compound, space group, theory, electronic contribution to the dielectric constant, lowest zone-center optical phonon frequency [cm^-1], highest Γ-point phonon frequency including LO–TO splitting [cm^-1]
BaZr5O11, P2_1/c, r2SCANh, 3.89, 52, 827
pyrochlore Cd2Ta2O7, -, hybrid DFT (HSE06), 4.71, 40, 932